## rock salt LiF
GGA-PBE results
theoretical band-gap energy: 8.57 eV
experiment: band gap = 13.6 eV (direct)